Simulation summary

orthorhombic Sc2CrAuC (Cmmm, orthorhombic), collinear up-up-down state | DFT-PBEsol | near-Fermi-level density of states (DOS, window half-width ≈ 0.4 eV) 0.711 states/eV per atom | spin polarization near EF -3.04 % | largest local spin magnetic moment μ_spin 1.273 μB | relative energy (ferromagnetic start = 0) 15.06 meV per Cr atom